Calculated properties

rev-vdW-DF2 gives the loss of one H atom from adsorbed CH$_3$CH(CH$_2$)OH to the Ir(111) surface, leaving CH$_3$C(CH$_2$)OH* and H* (remark: not checked against measurements) a reaction energy with each species adsorbed separately of -0.29 eV.